DFT results

We ran r2SCAN+rVV10 on the reaction [C8H11O2Si]* + Ru(tmm)(CO)3 → [C8H11O2Si]Ru(tmm)(CO)2* + CO (Ru(tmm)(CO)3 = tricarbonyl(trimethylenemethane)ruthenium) at a full inhibitor layer of trimethoxy(phenyl)silane (bound by SiPh(OMe)3 + H* → SiC8H11O2* + CH4O; 2.1 per nm²), less one molecule per cell, on a-SiO<sub>2</sub> with a surface OH coverage of 4.1 per nm² (1.45 nm² cell) (remark: an unconfirmed saddle; one patch of a glass that a learned potential made; the reference layer relaxed to a lower form; the slab has a lower form) and found that its q<sub>B</sub>(reacting O, TS) from Bader charge analysis is -1.40 e, its q<sub>B</sub>(reacting Ru, TS) from Bader charge analysis is 0.87 e and its q<sub>B</sub>(reacting C, TS) from Bader charge analysis is 1.13 e.